Computed values

Σ31 (651)[-111] symmetric tilt grain boundary in bcc Fe by r²SCAN (remark: not checked against measurements; r2SCAN probably overstates its magnetism; may depend on the cell's size) => work of separation into two free surfaces 4.11 J/m^2
gas-phase reaction SnEt → Sn + Et by PBE0-D3(BJ) (remark: spin-orbit coupling is treated only roughly) => bond dissociation energy at 298 K (as an enthalpy) 170.7 kJ mol⁻¹, entropy change of the reaction at 298 K and 1 bar 115 J/(mol K)
V_O defect in amorphous In-Ga-Zn oxide, In/Ga/Zn = 4/2/3, 168-atom model no. 1 by HSE06 + transition-state theory with r2SCAN prefactors (remark: a learned potential made the glass; not checked against measurements) => activation energy of diffusion for the defect in the +2 charge state, 100–400 °C 1.59 eV, log10 of the Arrhenius prefactor of the diffusivity in cm²/s for charge +2 between 100 and 400 °C 0.0
HBr/a-Si3N4 (4.3 NH2 nm⁻², 4.3 NH nm⁻²), coverage 0.86 per nm², reacted: split into Br (unbound) and H (on N), 1 Br-H bond opened by r2SCAN+rVV10 (remark: not checked against measurements; one small patch, and a learned potential made the glass; the surface is metastable, as it has a lower form; other products may be lower) => ΔE_ads, reactive, from the gas phase (exothermic < 0) -1.56 eV
O_i in amorphous In2O3, at a site where it rests at charge 0 as a peroxide ion, with O bonded to In at 2.24 Å, In at 2.37 Å, In at 2.47 Å, and O bonded to In at 2.28 Å, In at 2.29 Å, In at 2.31 Å by HSE06 (relaxed in HSE06) (remark: a learned potential made the glass; not checked against measurements, and a related check on crystals missed; one site in one model) => effective two-electron correlation energy (U_eff) -0.62 eV
gas-phase reaction ZrCl3(OMe) → ZrHCl3 + HCHO by r2SCAN-D4//PBE0-D3(BJ) (remark: not checked against measurements) => heat of reaction at 298 K (ΔH, negative if exothermic) 300.6 kJ mol⁻¹
clean (110) surface of molybdenum, N atom (bonded to 2 C and Hf, and to Mo of the surface; one of 3 alike) of intact adsorbed Hf(NMe2)4, adsorbate coverage of 0.89 per nm² by RPBE ΔSCF on r2SCAN+rVV10 geometries (remark: its lab check passed, but had no case like this) => Fermi-referenced N 1s XPS binding energy calibrated to a single measured peak 398.73 eV
monoclinic IGZO in P2/m, monoclinic, Ga–vacancy defect pair (GaZn–VZn), Ga/Zn order: rows, defect charge: 0, electron spin S: 1/2, approx. point group: Cs by r2SCAN on HSE06 geometries (remark: this charge is never the stable one) => combined contribution of all gallium atoms to the net spin magnetisation -0.01 electrons, combined contribution of all indium atoms to the net spin magnetisation -0.02 electrons, combined contribution of all oxygen atoms to the net spin magnetisation 1.01 electrons, combined contribution of all zinc atoms to the net spin magnetisation 0.01 electrons
gaseous IrCp(C4H6), name: (butadiene)(cyclopentadienyl)iridium by r2SCAN-D4//ωB97X-D3(BJ) (remark: not checked against measurements; the ion is at best metastable) => electron affinity (adiabatic, anion rearranged) -0.58 eV, vertical photodetachment energy of the anion in its rearranged form 1.37 eV
clean (0001) surface of ruthenium, O atom (bonded to H and C, and to Ru of the surface; donating an H bond to O) of intact adsorbed hexafluoroacetylacetone (enol), adsorbate coverage of 0.99 per nm² by r2SCAN on r2SCAN+rVV10 geometries => ground-state q_Bader(O) -1.16 e, Q_Bader of O (final state, incl. core-hole charge) -0.77 e, ΔN_Bader of the adsorbate (core-hole state minus ground state, overestimates charge transfer) 0.66
substrate-free Hf0.5Zr0.5O2 film 4 cation layers thick, cut parallel to the (010) plane of the antipolar Pbca crystal, clean slab, Hf and Zr on alternating planes, indexed to a 10.0 × 5.2 × 5.1 Å bulk cell by HSE06 on r2SCAN+rVV10 geometries (remark: this method missed its lab check; the k-mesh can miss a band edge) => ionization energy (IE) from the bulk VBM to the mean vacuum level of the two faces 9.83 eV
gaseous AlMe3(NH3), name: amminetrimethylaluminium by ωB97X-D3(BJ) => ZPVE 3.950 eV
hydrolysis of the Sn–O bond in the SnO2 cluster model Sn(OH)2F-OSn(OH)3 by H2O in aqueous solution, 3 extra explicit H2O, pure water, hydrolysis reaction by r2SCAN-D4/SMD//B3LYP-D4 (remark: this method missed its lab check; the change with temperature is unreliable; the metal has fewer neighbors than in many solids, so may react far more easily than its film; the metal may hold too few waters; ωB97M-V's barriers on metals are below measured ones; forms with a further bridge, which can be much lower, were left out) => common logarithm of the transition-state theory (TST) rate per bond per second in pure water at 80 °C 6.1, common logarithm of the transition-state theory (TST) rate per bond per second in pure water at 160 °C 7.3
a free-standing (111) film of 8 cation layers cut from cubic (fluorite, Fm-3m) CeO2, bare by r2SCAN on r2SCAN+rVV10 geometries (remark: not checked against measurements) => specific surface energy (mean of both faces) 0.84 J/m^2, energy relative to the bulk cubic (fluorite, Fm-3m) phase 167.4 meV per cation, magnitude of the vacuum-level step across the film 0.00 eV
78° asymmetrical (1 -2 4)/(-1 0 1) grain boundary of TiSi (FeB structure) by RPBE (remark: not checked against measurements; a lower structure may exist) => γGB 1.37 J/m^2
α-quartz silica in P3221, trigonal, C–Li defect pair (C_O–Li_i), charge -1, C1 symmetry, atom: the defect's C, with 3 Si as neighbours by r²SCAN => Einstein frequency along the stiffest axis (all other atoms fixed) 1017 cm-1, Einstein wavenumber along the intermediate principal axis (all other atoms fixed) 946 cm-1, ν̃_E (softest axis, all other atoms fixed) 406 cm-1
amorphous HfO2 with 6.7 OH per 100 Å² of surface, reaction O-H* + ZrCp(NMe2)3 → O-Zr(C5H5)(NMe2)2* + HNMe2 (ZrCp(NMe2)3 = (cyclopentadienyl)tris(dimethylamido)zirconium), supercell area 1.19 nm², p_gas = 10 Pa by transition-state theory on optB88-vdW//r2SCAN+rVV10 (remark: r2SCAN+rVV10 missed its lab check on sticking probabilities; an upper limit; includes a rearrangement of the surface; no saddle was found; one patch of a glass that a learned potential made) => log10 of the net turnover frequency in s⁻¹ at 150 °C, neglecting competing reactions 4.2, log10 of the net turnover frequency in s⁻¹ at 250 °C, neglecting competing reactions 4.1, log10 of the net turnover frequency in s⁻¹ at 350 °C, neglecting competing reactions 4.1, log10 of the net turnover frequency in s⁻¹ at 450 °C, neglecting competing reactions 4.0
gaseous Zn2Cl4 in the saturated vapor over solid ZnCl2, framework structure, space group P21/c, 12 formula units per primitive cell by PBE0-D4//rev-vdW-DF2 (remark: the same calculation in rev-vdW-DF2 missed its lab check on differences between like compounds; melting and decomposition are ignored) => mole fraction in the saturated vapor at a total pressure of 1 Torr 0.0083
zinc-blende InP in F-43m, interstitial H next to interstitial H, in its lowest form at each charge by r²SCAN (remark: the pair may not be bound) => lowest principal elastic dipole moment at charge +2 and EF = Ev (positive sign: defect expands the lattice) 10.3 eV, median eigenvalue of Pij for q = +2 and EF = Ev (positive = lattice expansion) 12.1 eV, largest principal elastic dipole component, q = +2, Fermi level referenced to and set at the VBM (positive sign for lattice dilation) 15.0 eV
cubic cobalt aluminide in Pm-3m, cubic, suspended 0.64 nm diameter [111]-oriented nanowire, 14-atom Al7Co7 repeat unit by PBEsol => average relaxation-induced bond strain with respect to the ideal as-cut geometry -1.7 %, maximum wire width measured from nucleus to nucleus 4.6 Å
RuAl in Pm-3m, P migration by the interstitial mechanism, under 1 bar each of PH3 and H2, as if the solution stayed dilute and no compound formed by PBEsol + harmonic transition-state theory on rescaled r2SCAN geometries and vibrations (remark: not checked against measurements) => log₁₀ of the permeability Φ (atoms m⁻¹ s⁻¹) at 100 °C -17.0, log₁₀ of the permeability Φ (atoms m⁻¹ s⁻¹) at 400 °C 0.8, log₁₀ of the permeability Φ (atoms m⁻¹ s⁻¹) at 800 °C 9.2
coherent interface of Al(111) with Ti-terminated TiN(111), 1:1 coincidence cell, rotation angle 0°, TiN strained by -5.6% and -5.6% by r2SCAN+rVV10 (remark: not checked against measurements; an idealized interface; the partner is strained, as a thick film wouldn't be) => work of separation between the interfacial Al layer and the rest of the Al 2.26 J/m^2
bare tungsten(110), reaction HfCp(NMe2)3 → C11H22HfN3* + H* (by C-H scission; HfCp(NMe2)3 = (cyclopentadienyl)tris(dimethylamido)hafnium) at a full inhibitor layer of octylphosphonic acid (bound by OctPO3H2 → PC8H18O3* + ½ H2; 5.4 per nm²), supercell area 1.48 nm², p_gas = 10 Pa by transition-state theory on r2SCAN+rVV10 (remark: not checked against measurements; a surface atom is drawn up, over an unknown barrier; from a constrained structure, not a true saddle; the final products' energy is unknown; with estimated vibrations) => log10 of the net turnover frequency in s⁻¹ at 150 °C, neglecting competing reactions -137.3, log10 of the net turnover frequency in s⁻¹ at 250 °C, neglecting competing reactions -112.4, log10 of the net turnover frequency in s⁻¹ at 350 °C, neglecting competing reactions -95.5
gas-phase dissociative ionization e⁻ + TaCl5(SMe2) → TaCl4(SMe2)⁺ + Cl + 2 e⁻ by r2SCAN-D4//ωB97X-D3(BJ) (remark: not checked against measurements) => 0 K thermochemical limit for the reaction 10.22 eV